DFT results

When the B + Co system (two neutral atoms in free space) (lowest-energy electronic solution found, vs. two non-interacting atoms) is calculated with scalar-relativistic MP2 (remark: not checked against measurements), the interaction energy ΔE<sub>int</sub> at 0.1 Å is 9642.1 eV, the interaction energy ΔE<sub>int</sub> at 0.125 Å is 6727.3 eV, the interaction energy ΔE<sub>int</sub> at 0.15 Å is 4908.5 eV, the interaction energy ΔE<sub>int</sub> at 0.2 Å is 2814.7 eV, the interaction energy ΔE<sub>int</sub> at 0.25 Å is 1727.3 eV and the interaction energy ΔE<sub>int</sub> at 0.3 Å is 1123.3 eV. When an isolated pair of neutral He and Br atoms (lowest electronic state found, relative to the separate atoms) is calculated with scalar-relativistic MP2 (remark: not checked against measurements), the interaction energy ΔE<sub>int</sub> at 1.3 Å is 6.056 eV, the interaction energy ΔE<sub>int</sub> at 1.4 Å is 4.326 eV, the interaction energy ΔE<sub>int</sub> at 1.5 Å is 3.093 eV, the interaction energy ΔE<sub>int</sub> at 1.6 Å is 2.208 eV, the interaction energy ΔE<sub>int</sub> at 1.8 Å is 1.115 eV and the interaction energy ΔE<sub>int</sub> at 2 Å is 0.549 eV. When an isolated pair of neutral Mo and Bi atoms (lowest electronic state found, relative to the separate atoms) is calculated with scalar-relativistic PBE0 (remark: not checked against measurements), the interaction energy ΔE<sub>int</sub> at 0.4 Å is 7922.8 eV, the interaction energy ΔE<sub>int</sub> at 0.45 Å is 5541.8 eV, the interaction energy ΔE<sub>int</sub> at 0.5 Å is 3985.9 eV, the interaction energy ΔE<sub>int</sub> at 0.6 Å is 2214.7 eV, the interaction energy ΔE<sub>int</sub> at 0.7 Å is 1293.4 eV and the interaction energy ΔE<sub>int</sub> at 0.8 Å is 770.6 eV. We ran scalar-relativistic MP2 on the Mn + Ru system (two neutral atoms in free space) (lowest-energy electronic solution found, vs. two non-interacting atoms) (remark: not checked against measurements; far from CCSD(T), as second order isn't enough) and found that its interaction energy ΔE<sub>int</sub> at 1.2 Å is 30.02 eV and its interaction energy ΔE<sub>int</sub> at 1.3 Å is 14.15 eV. When an isolated pair of neutral Ru and W atoms (lowest electronic state found, relative to the separate atoms) is calculated with scalar-relativistic PBE0 (remark: not checked against measurements), the interaction energy ΔE<sub>int</sub> at 0.8 Å is 636.0 eV, the interaction energy ΔE<sub>int</sub> at 0.9 Å is 371.7 eV and the interaction energy ΔE<sub>int</sub> at 1 Å is 219.5 eV. When the N + V system (two neutral atoms in free space) (lowest-energy electronic solution found, vs. two non-interacting atoms) is calculated with scalar-relativistic Hartree-Fock (remark: not checked against measurements), the interaction energy ΔE<sub>int</sub> at 0.8 Å is 63.14 eV, the interaction energy ΔE<sub>int</sub> at 0.9 Å is 34.88 eV, the interaction energy ΔE<sub>int</sub> at 1 Å is 19.40 eV, the interaction energy ΔE<sub>int</sub> at 1.1 Å is 10.68 eV, the interaction energy ΔE<sub>int</sub> at 1.2 Å is 5.743 eV and the interaction energy ΔE<sub>int</sub> at 1.3 Å is 3.094 eV. We ran scalar-relativistic CCSD(T) on the Na + P system (two neutral atoms in free space) (lowest-energy electronic solution found, vs. two non-interacting atoms) (remark: not checked against measurements) and found that its interaction energy ΔE<sub>int</sub> at 0.1 Å is 12198.2 eV, its interaction energy ΔE<sub>int</sub> at 0.125 Å is 8566.4 eV, its interaction energy ΔE<sub>int</sub> at 0.15 Å is 6324.4 eV, its interaction energy ΔE<sub>int</sub> at 0.2 Å is 3743.2 eV, its interaction energy ΔE<sub>int</sub> at 0.25 Å is 2358.9 eV and its interaction energy ΔE<sub>int</sub> at 0.3 Å is 1564.7 eV. We ran scalar-relativistic LDA on the B + Zn system (two neutral atoms in free space) (lowest-energy electronic solution found, vs. two non-interacting atoms) (remark: not checked against measurements) and found that its interaction energy ΔE<sub>int</sub> at 0.35 Å is 848.9 eV, its interaction energy ΔE<sub>int</sub> at 0.4 Å is 612.5 eV, its interaction energy ΔE<sub>int</sub> at 0.45 Å is 448.4 eV, its interaction energy ΔE<sub>int</sub> at 0.5 Å is 329.1 eV, its interaction energy ΔE<sub>int</sub> at 0.6 Å is 178.2 eV and its interaction energy ΔE<sub>int</sub> at 0.7 Å is 100.9 eV. We ran scalar-relativistic r2SCAN on the Ru + Xe system (two neutral atoms in free space) (lowest-energy electronic solution found, vs. two non-interacting atoms) (remark: not checked against measurements) and found that its interaction energy ΔE<sub>int</sub> at 0.8 Å is 662.7 eV, its interaction energy ΔE<sub>int</sub> at 0.9 Å is 420.9 eV, its interaction energy ΔE<sub>int</sub> at 1 Å is 273.8 eV, its interaction energy ΔE<sub>int</sub> at 1.1 Å is 178.6 eV, its interaction energy ΔE<sub>int</sub> at 1.2 Å is 117.4 eV and its interaction energy ΔE<sub>int</sub> at 1.3 Å is 77.47 eV. We ran scalar-relativistic Hartree-Fock on a neutral Ca atom interacting with a second neutral Ca atom in vacuum (lowest-energy electronic solution found, vs. two non-interacting atoms) (remark: not checked against measurements) and found that its interaction energy ΔE<sub>int</sub> at 0.5 Å is 892.5 eV, its interaction energy ΔE<sub>int</sub> at 0.6 Å is 544.5 eV, its interaction energy ΔE<sub>int</sub> at 0.7 Å is 345.0 eV, its interaction energy ΔE<sub>int</sub> at 0.8 Å is 216.2 eV, its interaction energy ΔE<sub>int</sub> at 0.9 Å is 141.0 eV and its interaction energy ΔE<sub>int</sub> at 1 Å is 98.57 eV. When the Mn + Pd system (two neutral atoms in free space) (lowest-energy electronic solution found, vs. two non-interacting atoms) is calculated with scalar-relativistic PBE0 (remark: not checked against measurements), the interaction energy ΔE<sub>int</sub> at 0.6 Å is 1009.3 eV, the interaction energy ΔE<sub>int</sub> at 0.7 Å is 551.1 eV, the interaction energy ΔE<sub>int</sub> at 0.8 Å is 315.9 eV, the interaction energy ΔE<sub>int</sub> at 0.9 Å is 189.0 eV, the interaction energy ΔE<sub>int</sub> at 1 Å is 116.0 eV and the interaction energy ΔE<sub>int</sub> at 1.1 Å is 71.88 eV. We ran scalar-relativistic ωB97M-V on the I + Bi system (two neutral atoms in free space) (lowest-energy electronic solution found, vs. two non-interacting atoms) (remark: not checked against measurements) and found that its interaction energy ΔE<sub>int</sub> at 0.4 Å is 9323.2 eV, its interaction energy ΔE<sub>int</sub> at 0.45 Å is 6571.3 eV, its interaction energy ΔE<sub>int</sub> at 0.5 Å is 4794.6 eV, its interaction energy ΔE<sub>int</sub> at 0.6 Å is 2701.3 eV, its interaction energy ΔE<sub>int</sub> at 0.7 Å is 1583.3 eV and its interaction energy ΔE<sub>int</sub> at 0.8 Å is 976.2 eV.